Calculated properties

| Formula | Space group | Functional | Mean atomic volume [Å^3/atom] |
|---|---|---|---|
| Au1 Ti4 Zn1 | #123 | DFT (PBEsol) | 16.1 |